Computed values

When the F-H pair (F_i–H_i) in wurtzite GaN (space group P63mc) (charge +1, spin 1/2, about C1 symmetry, nucleus: Ga with 4 N at 1.93 to 1.96 Å, 4.32 Å from the atom with the most spin) is calculated with DD-PBE0 on HSE06 geometries (remark: a lower, rearranged state exists), the e²qQ/h for ⁶⁹Ga is -6.82 MHz and the local spin population from Voronoi analysis is 0.007 electrons.